{"compound": "AlInGaPSb2", "space_group": "C2221", "method": "r2SCAN+rVV10", "remark": "doubtful: it includes the strain energy of another functional's geometry", "energy of mixing from In2GaPSb2 and Al2GaPSb2 in the I-4m2 structure [meV/atom]": -4.401}